First-principles data

Calculations on interstitial Li in 4H-SiC (P63mc) (4H polytype, charge +1, no free-carrier scattering, averaged over directions) with r2SCAN + T-matrix and Boltzmann transport (remark: this method missed its lab check on dopants that give free carriers; the defect's scattering is probably a little low) yield a κ<sub>lat</sub>(300 K) at a defect concentration of 1×10¹⁷ cm⁻³ of 429 W m-1 K-1, a phonon heat conductivity for 1 × 10¹⁸ defects per cubic centimetre at 300 K of 427 W m-1 K-1, a phononic thermal conductivity at 300 K with 1 × 10¹⁹ defects per cubic centimetre of 417 W m-1 K-1, a lattice contribution to the thermal conductivity at 300 K with 1 × 10²⁰ defects per cm³ of 353 W m-1 K-1 and a κ<sub>ph</sub> (T = 300 K, n<sub>def</sub> = 1 × 10²¹ cm⁻³) of 212 W m-1 K-1.